DFT results

Formula & Space group & Functional & Formation energy [eV per atom] \\
\hline
Pt6CoFe & Fm-3m & r²SCAN+rVV10 & -0.21 \\